Simulation summary

Ca3PbF8 (Pm-3m, cubic), (001) biaxial strain, ε = +0.8% by HSE06 → calculated direct band gap 7.026 eV
C15 TaV2 (Fd-3m, cubic) by r2SCAN → a 7.101 Å, D_calc 10.49 g/cm3, average nearest-neighbor distance ⟨dNN⟩ 2.655 Å, d_min(V–first shell) 2.510 Å, longest V–neighbour distance in the first coordination sphere 2.510 Å; vs experimental value: a = 7.16 Å (MgCu2 type, neutron diffraction)
MgSnO3 (P21/m, monoclinic), (001) biaxial strain, ε = -1.5% by MACE-MPA-0+D3(BJ) (machine-learned potential) (remark: without LO-TO splitting) → ω_max(Γ) 722 1/cm
ScAuO2 (R-3m, rhombohedral), (0001) biaxial strain, ε = +2% by PBEsol → calculated direct band gap 1.907 eV